monoclinic HfO2 in P21/c, In on Hf's site next to a vacancy of O, charge -2, spin 1/2, on the O site with 3 Hf at a mean 2.08 Å, about C1 symmetry, nucleus: O with 3 Hf at 2.04 to 2.14 Å, 3.78 Å from the atom with the most spin
functional: HSE06
¹⁷O A-tensor eigenvalue of smallest magnitude: -8.41 MHz
intermediate-magnitude principal value of the ¹⁷O hyperfine tensor: -8.53 MHz
largest-magnitude principal value of the ¹⁷O hyperfine tensor: -11.9 MHz
core-polarization contribution to the ¹⁷O isotropic hyperfine coupling constant: 0.70 MHz

A-type La₂O₃, Oᵢ defect, charge -1, spin 1/2, about C2h symmetry, nucleus: O with 6 O at 2.45 to 2.63 Å and 6 La at 2.65 to 2.69 Å, part of the defect and with the most spin
functional: HSE06
remark: this charge is never the stable one
¹⁷O A-tensor eigenvalue of smallest magnitude: 75.8 MHz
intermediate-magnitude principal value of the ¹⁷O hyperfine tensor: 76.9 MHz
largest-magnitude principal value of the ¹⁷O hyperfine tensor: -273 MHz
core-polarization contribution to the ¹⁷O isotropic hyperfine coupling constant: 101 MHz